Task: estimate the PBEsol+D3(BJ) result for the (010) face of imiterite (Ag2HgS2) (space group P2_1/c) (11.8 Å film).
Answer: ionization energy 5.25 eV

Task: estimate the PBEsol result for Bi replacing S (Bi_S) (site 2 of 3) in orthorhombic Ag3PS4 (silver thiophosphate) (space group Pmn2_1) (1 in 16).
Answer: substitution energy 1.89 eV

Q: What does HSE12 give for the (001) face of triclinic Bi2 Hg1 Sn2 (space group P-1) (11.5 Å film)?
A: The work function is 4.17 eV.

Q: What does r2SCAN give for the (001) face of tetragonal Al1 Ta2 (space group I4_1/amd) (12.9 Å film)?
A: The density of states within about 0.2 eV of the Fermi level is 0.557 states/eV per atom.

Task: estimate the rev-vdW-DF2 result for monoclinic In2 S3 Se2 (space group C2/m).
Answer: energy of formation -0.34 eV/atom

Q: What does SG4 give for Y replacing Sc (Y_Sc) (next to 3 Se and 3 Te) in triclinic Sc3 Se2 Te2 (space group P-1) (1 in 12) (remark: doubtful: it includes the strain energy of another functional's geometry)?
A: The substitution energy is -0.28 eV.

Q: What does HSEsol give for the (100) face of orthorhombic Al1 O8 Sc1 Ta2 (space group Cmmm) (9.7 Å film)?
A: The computed smallest direct gap is 1.520 eV.

Q: What does SevenNet-0 (machine-learned potential) give for monoclinic Hf1 Si3 Ti2 (space group C2)?
A: The transverse speed of sound in a polycrystal is 3.033 km/s and the elastic Debye temperature is 403.2 K.

Task: estimate the HSE06 result for the (11-20) face of hexagonal Ca1 Ge1 Zn1 (space group P6_3/mmc) (8.5 Å film).
Answer: ionization energy 3.75 eV

Task: estimate the r2SCAN result for Si replacing Al (Si_Al) in monoclinic Al1 Cu2 Zr5 (space group C2/m) (1 in 4).
Answer: lattice constant a 6.104 Å, lattice constant b 6.104 Å, lattice constant c 8.669 Å, mean distance from the doped site to its 12 nearest neighbours 3.044 Å and change in volume per atom -0.815 %

Q: What does PBEsol give for the (100) face of tetragonal Co2 Cs1 P2 (space group I4/mmm) (7.3 Å film)?
A: The work function is 3.82 eV.

Q: What does HSE06 give for a neutral W-on-Mo antisite (site 4 of 4) in W2Mo4C5Si (space group P3m1) (48-atom cell, from the pure elements) (remark: doubtful: it includes the strain energy of another functional's geometry)?
A: The defect formation energy is -0.07 eV.

Task: estimate the PBEsol result for B2 MgTb (remark: doubtful).
Answer: density of states within about 0.4 eV of the Fermi level 3.773 states/eV per atom

Q: What does PBEsol give for the (100) face of tetragonal Fe1 Ni2 Pt1 (space group I4/mmm) (7.3 Å film)?
A: The density of states within about 0.2 eV of the Fermi level is 1.076 states/eV per atom, the spin polarisation near the Fermi level is -62.09 % and the largest spin moment on one atom is 3.127 μB.

Q: What does MS1 give for cubic Mo2 Nb1 V1 (space group Fm-3m)?
A: The density of states within about 0.4 eV of the Fermi level is 0.707 states/eV per atom.

Q: What does r2SCAN give for Se replacing S (Se_S) (next to 2 Nb and 1 W) in a sheet of Nb1 S2 Te2 W1 (1 in 12)?
A: The lattice constant a is 3.425 Å, the lattice constant b is 5.936 Å, the height between the outermost atoms is 3.955 Å, the mean distance from the doped site to its 3 nearest neighbours is 2.572 Å and the change in area per atom is 0.264 %.

Q: What does PET-MAD-S 1.6 (machine-learned potential) give for trigonal B2 Ga1 P2 Sb1 (space group P3m1)?
A: The elastic constant C44 is 73.14 GPa, the Poisson's ratio (Hill average) is 0.202, the Vickers hardness (empirical estimate) is 12.10 GPa, the longitudinal speed of sound in a polycrystal is 6.814 km/s, the transverse speed of sound in a polycrystal is 4.162 km/s and the elastic Debye temperature is 538.0 K.

Task: estimate the r2SCAN result for a thin (11-20)-oriented layer of Ce1 Cu2 Li1 P2 (about 8 Å thick, with La for the outermost Ce).
Answer: net moment 0.08 μB/atom

Q: What does r2SCAN give for the (10-10) face of hexagonal Ag1 Ca3 Ga3 Sn2 (space group P-62m) (6.3 Å film) (remark: doubtful)?
A: The density of states within about 0.2 eV of the Fermi level is 0.682 states/eV per atom.

Task: estimate the HSE06 result for the (11-20) face of rhombohedral B2 N1 P1 (space group R3m) (4.4 Å film) (remark: doubtful: it includes the strain energy of another functional's geometry).
Answer: surface energy 1.05 J/m2

Task: estimate the SOGGA result for vanadium replacing Si in monoclinic Cu2SiS3 (1 in 6) (remark: doubtful: it includes the strain energy of another functional's geometry).
Answer: substitution energy -0.10 eV

Task: estimate the HSE06 result for the neutral La vacancy (V_La) in tetragonal Ge2 La1 Mg1 Pt1 (space group I-4m2) (25-atom cell).
Answer: density of states within about 0.4 eV of the Fermi level 0.247 states/eV per atom

Q: What does SevenNet-0 (machine-learned potential) give for Se substituting for S (site 2 of 2) in MgZnS2 (space group Pna21) (1 in 16)?
A: The substitution energy is 0.29 eV.

Q: What does MACE-MPA-0 (machine-learned potential) give for Co2Cu4AgAl (space group Pmm2)?
A: The energy of formation is 0.06 eV/atom.

Q: What does PBEsol give for the (110) face of cubic Ca1 In1 La1 Zn1 (space group F-43m) (10.7 Å film)?
A: The surface energy is 0.82 J/m2.

Task: estimate the MS0 result for the (11-20) surface of Sc2PBi (space group R3m) (5.6 Å film) (remark: doubtful: it includes the strain energy of another functional's geometry).
Answer: surface energy 1.18 J/m2

Task: estimate the r2SCAN result for neutral La on the Au site (La_Au) in orthorhombic Al1 Au1 La1 (space group Imm2) (24-atom cell, from the pure elements).
Answer: defect formation energy 2.75 eV

Task: estimate the HSE06 result for the neutral Li vacancy (V_Li) in orthorhombic Br2 K1 Li1 (space group Cmcm) (32-atom cell).
Answer: computed widest gap near the Fermi level 5.170 eV, net spin moment of the cell 1 μB and largest spin moment on one atom 0.181 μB

Q: What does r2SCAN+D4 give for Cs replacing Ba (Cs_Ba) (site 1 of 2) in rhombohedral Ba2 I6 K1 Tl1 (space group R3) (1 in 8) (remark: doubtful: it includes the strain energy of another functional's geometry)?
A: The substitution energy is 3.23 eV.

Q: What does r2SCAN+rVV10 give for the (100) face of monoclinic Cu1 S1 Te1 Y1 (space group P2_1/c) (12.4 Å film)?
A: The ionization energy is 4.38 eV.

Q: What does r2SCAN-L give for Pb replacing Al (Pb_Al) in tetragonal Al1 Ti2 (space group I4/mmm) (1 in 9)?
A: The density of states within about 0.4 eV of the Fermi level is 0.942 states/eV per atom.

Q: What does r2SCAN+SOC give for the (110) surface of AuAg6Zn2 (space group C2/m) (11.4 Å film) (remark: doubtful: it includes the strain energy of another functional's geometry)?
A: The surface energy is 1.09 J/m2.